First-principles data

compound	space group	theory	energy of formation [eV/atom]
V₃Ni₉Cu₂	#65	r²SCAN	-0.13